Computed values

Compound  System  Method  Remark  Result
amorphous Ga-Zn mixed oxide with a molar Ga-to-Zn ratio of 1:5  Zn atom (bonded to 3 O; to 4 O without the defect; 2.74 Å from the defect) at an O vacancy holding one H (charge +1; as H on metal; the missing O was bonded to 1 Ga and 3 Zn; nearest metals Ga at 1.8 Å, Zn at 2.0 Å, Zn at 2.5 Å, Zn at 2.7 Å and Ga at 3.2 Å)  HSE06 on r²SCAN geometries  such values missed their lab check; a learned potential made the glass  ⁶⁷Zn quadrupole coupling C_Q (eQV_zz/h) 44.6 MHz
amorphous In-Zn mixed oxide with a molar In-to-Zn ratio of 1:2  Zn atom (neighbours O at 1.93, 1.94 and 1.95 Å; H at 1.65 Å; nearest metal In at 2.91 Å; 1.65 Å from the defect) at an O vacancy holding two H (charge +2; as one H on metal and a hydroxyl; the missing O was bonded to 2 In and 1 Zn; nearest metals Zn at 1.9 Å, In at 2.0 Å, In at 2.0 Å, In at 3.2 Å and Zn at 3.9 Å)  DFT-r2SCAN  such values missed their lab check; a learned potential made the glass  ⁶⁷Zn quadrupole coupling C_Q (eQV_zz/h) 10.2 MHz; ηQ 0.48